Simulation summary

orthorhombic La₂AgAu (Pmn2₁, No. 31)
functional: rMS-RPBEl
remark: doubtful: it includes the strain energy of another functional's geometry
heat of formation: -0.59 eV per atom

trigonal Y₃Cu₂In₃ (P31m, No. 157), neutral vacant In site (Va_In), 24-atom host supercell, chemical potentials taken from the elemental phases
functional: WC
remark: doubtful: it includes the strain energy of another functional's geometry
defect formation energy: 2.19 eV

trigonal V₆Ge₂P (P31m, No. 157), neutral interstitial O (Oᵢ), supercell of 27 atoms
functional: DFT-LDA
density of states within about 0.4 eV of the Fermi energy: 0.783 states/eV per atom

rhombohedral La₂CoAlO₆ (R-3, No. 148), (11-20) surface plane, 8.0 Å thick film
functional: HISS
calculated band gap: 3.98 eV

CoCu3Sn6 (P21/c), (001) surface, 13.7 Å film
functional: PET-OMat-S (machine-learned potential)
surface energy γ: 0.74 J/m²

tetragonal CrPt₁₂Pd₃ (P4/mmm, No. 123)
functional: PBEsol+DMFT
long-time d-shell moment in the paramagnet (maximum over sites): 3.424 Bohr magnetons
largest instantaneous d-shell magnetic moment: 3.684 Bohr magnetons

Mn2Fe2Co (I4/mmm), Mg substituting for Mn, 1 in 10
functional: HSE06 hybrid DFT
density of states within about 0.4 eV of the Fermi energy: 0.363 states/eV per atom
spin polarization around the Fermi energy: -38.31 %
total spin magnetic moment of the cell: 69.92 Bohr magnetons
max. atomic spin moment m_s: 3.592 Bohr magnetons

monoclinic Bi₂Se₃ (P2₁/m, No. 11), neutral antisite Se on the Bi sublattice (Se_Bi) (site 2 of 2), 40-atom cell, Se-rich growth conditions
functional: r²SCAN+D4
defect formation energy: 1.12 eV

orthorhombic YbCeSe₃ (Cmcm, No. 63), (100) surface plane, 6.0 Å thick film
functional: BEEF-vdW
remark: doubtful: it includes the strain energy of another functional's geometry
surface energy γ: 0.73 J/m²

monoclinic Nb₅C₂ (C2/c, No. 15)
functional: PET-OMAD-S (machine-learned potential)
Hill-averaged shear modulus G_H: 47.20 GPa
E_VRH: 131.0 GPa
Poisson's ratio from the Hill-averaged bulk and shear moduli: 0.388
longitudinal sound speed in the polycrystalline material: 5.686 km s⁻¹
transverse acoustic velocity v_T in polycrystalline form: 2.432 km s⁻¹
θ_D from elastic constants: 335.4 K

Pd3Au4Cu (C2/m), (010) surface, 6.0 Å film
functional: HISS
remark: doubtful: it includes the strain energy of another functional's geometry
surface energy γ: 1.27 J/m²

V3Al (P4/mmm), Fe substituting for V (9-fold site), 1 in 24
functional: MACE-MPA-0 (machine-learned potential)
substitutional energy: -0.21 eV